Computed values

monoclinic HgZn4Se2S2Te (#6) / DFT-PBEsol / average distance from Se to its 4 nearest neighbors 2.469 Å / average distance from S to its 4 nearest neighbors 2.379 Å
orthorhombic W6Se3S (#38) / r2SCAN+rVV10 / average distance from Se to its 4 nearest neighbors 2.609 Å
orthorhombic MgTa2Se2S2 (#58) / DFT-r2SCAN / average distance from Se to its 4 nearest neighbors 2.646 Å
triclinic Pd4Ge4SeS3 (#1) / DFT-r2SCAN / average distance from Se to its 4 nearest neighbors 2.506 Å
monoclinic TiTeSe2 (#6) / r2SCAN+D3(BJ) / average distance from Se to its 4 nearest neighbors 2.715 Å / average distance from Te to its 4 nearest neighbors 2.822 Å
Hg3Te2Se (Pm) / DFT-r2SCAN / average distance from Se to its 4 nearest neighbors 2.715 Å / average distance from Te to its 4 nearest neighbors 2.837 Å
monoclinic Zn2CdHgTe3Se (#8) / DFT-HSE06 / average distance from Se to its 4 nearest neighbors 2.598 Å / average distance from Te to its 4 nearest neighbors 2.746 Å
triclinic Ag4In4Te7Se (#1) / DFT-r2SCAN / average distance from Se to its 4 nearest neighbors 2.663 Å
monoclinic Pd2Bi2TeSe (#4) / DFT-r2SCAN / average distance from Se to its 4 nearest neighbors 2.722 Å / average distance from Te to its 4 nearest neighbors 2.780 Å
monoclinic Mg2Cd4Se5Te (#8) / DFT-HSE06 / average distance from Se to its 4 nearest neighbors 2.648 Å